Simulation summary

1. tetragonal Ba₈CaZn₇As₈F₈ (I-4m2, tetragonal): Slack's formula on r2SCAN's elastic constants lattice thermal conductivity at 300 K from the Slack model 1.6 W/(m·K)
2. monoclinic In₈ZrSi₇O₂₈ (Cm, monoclinic): Slack's formula on r2SCAN's elastic constants lattice thermal conductivity at 300 K from the Slack model 2.2 W/(m·K)
3. cubic Sr₂AuBi (Fm-3m, cubic): Slack's formula on r2SCAN+rVV10's elastic constants lattice thermal conductivity at 300 K from the Slack model 4.8 W/(m·K)
4. triclinic Y₁₆Mo₁₅O₄₈Te (P-1, triclinic): Slack's formula on r2SCAN+U's elastic constants lattice thermal conductivity at 300 K from the Slack model 1.5 W/(m·K)
5. orthorhombic Ba₁₆Sc₇TiMo₈O₄₈ (Fmm2, orthorhombic): Slack's formula on r2SCAN+U's elastic constants lattice thermal conductivity at 300 K from the Slack model 4.8 W/(m·K)
6. CuZn2GaTe4 (I-42m): Slack's formula on r2SCAN+rVV10's elastic constants lattice thermal conductivity at 300 K from the Slack model 3.2 W/(m·K)
7. orthorhombic La₃AlO₆ (Cmc2₁, orthorhombic): Slack's formula on r2SCAN's elastic constants lattice thermal conductivity at 300 K from the Slack model 2.9 W/(m·K)
8. Y2Te3 (Fddd): Slack's formula on r2SCAN's elastic constants lattice thermal conductivity at 300 K from the Slack model 2.4 W/(m·K)
9. Sc6MoO12 (R-3): Slack's formula on r2SCAN's elastic constants lattice thermal conductivity at 300 K from the Slack model 7.3 W/(m·K)
10. GaRhF6 (R-3): Slack's formula on r2SCAN's elastic constants lattice thermal conductivity at 300 K from the Slack model 9.3 W/(m·K)